When the etch step *Sn + *OH + HCl(g) + H2O(g) → *Sn-Cl + H2O(g) + H2O(g) (HCl turning OH into H2O, with H2O as the proton's relay) on hydroxylated rutile SnO2(110), with 4.7 terminal OH and 4.7 bridging OH per nm² (1.29 nm² supercell) is calculated with r2SCAN+rVV10 (remark: not checked against measurements; sensitive to the slab's thickness), the simultaneous adsorption energy of both reactant molecules (below zero when bound) is -1.05 eV, the energy of reaction for infinitely separated reactants and products is -0.37 eV, the reaction energy from separated reactants to adsorbed products is -1.44 eV and the energy cost of releasing both volatile products from the surface into the gas phase is 1.07 eV.